hcp Au [P63/mmc], +1% uniaxial strain along [11-20]; LDA (remark: without LO-TO splitting); highest zone-center phonon 152 cm⁻¹
Al3NAs2 [P3m1]; GGA-PBEsol (remark: without LO-TO splitting); highest zone-center phonon 660 cm⁻¹
MgZrAuZn [F-43m]; PBEsol+SOC (remark: without LO-TO splitting); highest zone-center phonon 250 cm⁻¹
InAl2PAs2 [I-4m2]; GFN1-xTB (tight binding) (remark: without LO-TO splitting); highest zone-center phonon 396 cm⁻¹
TaPt2 [I4/mmm]; r²SCAN (remark: without LO-TO splitting); highest zone-center phonon 179 cm⁻¹
BaAg2SiS3Se [P1]; GGA-PBEsol (remark: without LO-TO splitting); highest zone-center phonon 504 cm⁻¹
MgZn2Se3 [P31m]; PET-OMAD-S+D3(BJ) (machine-learned potential) (remark: without LO-TO splitting); highest zone-center phonon 311 cm⁻¹
WPt2Cu [P4/mmm], +1.5% biaxial strain in the (100) plane; r²SCAN (remark: without LO-TO splitting); highest zone-center phonon 200 cm⁻¹